First-principles data

According to r²SCAN, Pt₂HfGe (space group Cmcm) has a mean imaginary dielectric constant ε₂ due to interband transitions at wavelengths of 800 to 2500 nm of 14. At the r²SCAN level, Pd₃In (space group Pmmn) shows a mean imaginary dielectric constant ε₂ due to interband transitions at wavelengths of 800 to 2500 nm of 30. At the r²SCAN level, ZrTiSbP (space group P-3m1) shows a mean imaginary dielectric constant ε₂ due to interband transitions at wavelengths of 800 to 2500 nm of 35. According to r²SCAN, Hf₂MoIr (space group P4/mmm) has a mean imaginary dielectric constant ε₂ due to interband transitions at wavelengths of 800 to 2500 nm of 36. According to r²SCAN, CrFe₄Co (space group P4/mmm) has a mean imaginary dielectric constant ε₂ due to interband transitions at wavelengths of 800 to 2500 nm of 42. According to r²SCAN, YB₂C (space group P4₂/mbc) has a mean imaginary dielectric constant ε₂ due to interband transitions at wavelengths of 800 to 2500 nm of 26. According to r²SCAN, Zr₅Ge₂Sb (space group I4/mcm) has a mean imaginary dielectric constant ε₂ due to interband transitions at wavelengths of 800 to 2500 nm of 28. According to r²SCAN, Y3Ru3Ga8 (space group Immm) has a mean imaginary dielectric constant ε₂ due to interband transitions at wavelengths of 800 to 2500 nm of 40. According to r²SCAN, Sr₂Rh₁₂P₇ (space group P-3) has a mean imaginary dielectric constant ε₂ due to interband transitions at wavelengths of 800 to 2500 nm of 32. According to r²SCAN, monoclinic cobalt monogermanide has a mean imaginary dielectric constant ε₂ due to interband transitions at wavelengths of 800 to 2500 nm of 21. At the r²SCAN level, CaRu2Sb3 (space group Cmcm) shows a mean imaginary dielectric constant ε₂ due to interband transitions at wavelengths of 800 to 2500 nm of 18. According to r²SCAN, ScAlSi (space group Pnma) has a mean imaginary dielectric constant ε₂ due to interband transitions at wavelengths of 800 to 2500 nm of 43. At the r²SCAN level, TiVSi₂As₂ (space group P4mm) shows a mean imaginary dielectric constant ε₂ due to interband transitions at wavelengths of 800 to 2500 nm of 18. At the r²SCAN level, Sc₆RuSn₂ (space group P-62m) shows a mean imaginary dielectric constant ε₂ due to interband transitions at wavelengths of 800 to 2500 nm of 34. According to r²SCAN, NbV₃C₂ (space group Imma) has a mean imaginary dielectric constant ε₂ due to interband transitions at wavelengths of 800 to 2500 nm of 37. At the r²SCAN level, Fe4Rh2GaSi (space group P-4m2) shows a mean imaginary dielectric constant ε₂ due to interband transitions at wavelengths of 800 to 2500 nm of 22. At the r²SCAN level, Pt₂CoGa (space group I4/mmm) shows a mean imaginary dielectric constant ε₂ due to interband transitions at wavelengths of 800 to 2500 nm of 20. According to r²SCAN, Nb₃P₂ (space group Pnma) has a mean imaginary dielectric constant ε₂ due to interband transitions at wavelengths of 800 to 2500 nm of 46. At the r²SCAN level, Y6GaSe2S3 (space group C2/m) shows a mean imaginary dielectric constant ε₂ due to interband transitions at wavelengths of 800 to 2500 nm of 11. According to r2SCAN+rVV10, La₃PtSe₂ (space group Immm) has a mean imaginary dielectric constant ε₂ due to interband transitions at wavelengths of 800 to 2500 nm of 11. According to r²SCAN, CaNi₂Al₅ (space group Immm) has a mean imaginary dielectric constant ε₂ due to interband transitions at wavelengths of 800 to 2500 nm of 35. According to r²SCAN, Fe2CoSi (space group Immm) has a mean imaginary dielectric constant ε₂ due to interband transitions at wavelengths of 800 to 2500 nm of 25. At the r2SCAN+rVV10 level, SrCrC (space group P4/nmm) shows a mean imaginary dielectric constant ε₂ due to interband transitions at wavelengths of 800 to 2500 nm of 18. According to r2SCAN+rVV10, Ca₉Sb₃N₂ (space group P-3m1) has a mean imaginary dielectric constant ε₂ due to interband transitions at wavelengths of 800 to 2500 nm of 5.4.